[PBE+D3(BJ)] BrClNa₂ in P4/mmm, tetragonal, (110) face, 5.8 Å thin film: ionization energy = 6.68 eV